| Formula | Space group | System | Method | Remark | Calculated HOMO-LUMO gap [eV] |
|---|---|---|---|---|---|
| Nb1 Sc1 Si2 Te8 | Cm | neutral Si monovacancy (V_Si) (next to 1 Nb and 3 Te), 36-atom simulation cell | RPBE | - | 0.000 |
| ordered Sc0.75In0.25N | Pm-3m | neutral In monovacancy (V_In), 32-atom simulation cell | DFT (LDA) | - | 0.000 |
| Sb2 Se2 Te1 | R3m | Bi atom occupying a Te lattice site (Bi_Te), +3% biaxial strain in the (0001) plane, 1/7 doping | DFT (LDA) | - | 0.000 |
| Cl1 Y1 | - | I atom occupying a Cl lattice site (I_Cl) in a sheet, substituted fraction x = 1/18 | DFT-PBEsol | - | 0.000 |
| InGa3As4 | Amm2 | Hg substituting for In, 1 in 4 | DFT (r2SCAN) | - | 0.000 |
| ordered Cd0.5Zn0.5O | P3m1 | with -0.75% equibiaxial strain parallel to (0001) in the ordered crystal's frame | DFT-PBEsol | - | 0.000 |
| F5 Si1 Y3 | P-62m | neutral Y monovacancy (V_Y), 27-atom simulation cell | DFT-PBE | - | 0.000 |
| Si2 Sn1 | P3m1 | Al atom occupying a Si lattice site (Al_Si) (site 1 of 8), dopant: Al, 4.17% | DFT (LDA) | - | 0.000 |
| In3As2Sb | I-4m2 | Sn substituting for Sb, 1 in 5 | DFT-PBEsol | - | 0.000 |
| t-Te | - | Sb substitutional (Sb_Te), dopant: Sb, 5.56% | PBE+D3(BJ) | - | 0.000 |
| Ag2InGaO4 | P-6m2 | N substituting for O (site 2 of 4), 12.5% N | PBE+D3(BJ) | - | 0.000 |
| HgZnSSe | P3m1 | Al substituting for Zn, 1 in 9 | DFT (LDA) | - | 0.000 |
| Ga1 In1 P1 Sb1 | P3m1 | Sn atom occupying a Ga lattice site (Sn_Ga) (next to 4 P), dopant: Sn, 25% | hybrid DFT (HSE06) | - | 0.000 |
| Mo2STe3 | P-3m1 | Nb substituting for Mo (next to 6 Te), 1 in 12 | rev-vdW-DF2 | - | 0.000 |
| BiSb3SeTe5 | Cm | Pb substituting for Bi, 1 in 4 | r²SCAN+rVV10 | - | 0.000 |
| Al1 Ga1 N1 P1 | Pm | C atom occupying a N lattice site (C_N) (site 3 of 6), dopant: C, 16.7% | DFT (r2SCAN) | - | 0.000 |
| Sr6SiGeO2 | Imm2 | N substituting for O, 25% N | DFT (LDA) | - | 0.000 |
| ordered Ge0.75Si0.25 | P-6m2 | neutral Ge monovacancy (V_Ge) (site 3 of 3), 32-atom simulation cell | DFT-PBEsol | - | 0.000 |
| Ga3PAs2 | P3m1 | neutral As vacancy (site 2 of 2), 24-atom cell | SCAN | doubtful: the moment doesn't fit the electron count, so bands are partly filled on this k-mesh | 0.000 |
| Ge3 Si1 Sn2 | P3m1 | - | revTPSS | - | 0.000 |
| graphite (C) | P63/mmc | neutral F interstitial, 48-atom cell | rev-vdW-DF2 | doubtful: the moment doesn't fit the electron count, so bands are partly filled on this k-mesh | 0.000 |
| As1 Ga3 In1 Sb3 | Amm2 | neutral Sb monovacancy (V_Sb) (next to 2 Ga and 2 In), 32-atom simulation cell | hybrid DFT (HSE06) | doubtful: the step to a band edge, which was taken from another method's bands, may not hold here | 0.000 |
| Ga3 N8 V3 | Pm | C atom occupying a N lattice site (C_N) (site 3 of 8), substituted fraction x = 1/16 | DFT-PBEsol | - | 0.158 |
| Hf1 S4 Si4 Zr3 | I4mm | neutral Zr monovacancy (V_Zr) (site 2 of 2), 24-atom simulation cell | DFT-PBE | - | 0.000 |